La2Sc4Ge3O2 (space group #139) was studied in r²SCAN, where its states at the Fermi level per eV per atom of its element (La 5d) equals 0.37, its states at the Fermi level per eV per atom of its element (La 4f) equals 0.065, its states at the Fermi level per eV per atom of its element (Sc 3d) equals 0.50, its states at the Fermi level per eV per atom of its element (Ge 4s) equals 0.004, its states at the Fermi level per eV per atom of its element (Ge 4p) equals 0.13 and its states at the Fermi level per eV per atom of its element (O 2p) equals 0.024.
Within r2SCAN+rVV10, LaMnSb2 (space group #129) is found to have an electrons per atom (filled shells, Sb 5s) of 1.6, a band centre from the Fermi level (filled shells, Sb 5s) of -9.60 eV, an electrons per atom (filled shells, Sb 5p) of 3.6 and a band centre from the Fermi level (filled shells, Sb 5p) of -2.96 eV.